First-principles data

With PET-OMat-S (machine-learned potential), we obtain for trigonal Ga$_{4}$N$_{3}$P in P3m1 an average volume per atom of 13.7 Å3/atom.